Calculated properties

Ni₃PtO₆ in R3, no. 146, neutral Pt_Ni defect (site 3 of 3), 40-atom supercell by r2SCAN+rVV10 -> total spin magnetic moment of the cell 0.000 μB, max. atomic spin moment ms 1.647 μB